Compound & System & Theory & Remark & Offset of the In$_{0.5}$Ga$_{0.5}$As-VBM-referenced In 3d binding energy from the vacuum-referenced value for InCl$_3$ vapor [eV] \\
\hline
fully strained In$_{0.5}$Al$_{0.5}$As epilayer on In$_{0.5}$Ga$_{0.5}$As(001) & mean line of the regular In atoms inside the In0.5Ga0.5As in a stack & r²SCAN ΔSCF on HSE06 geometries & one small model of the interface; the alloy is an ordered stand-in & -9.28 \\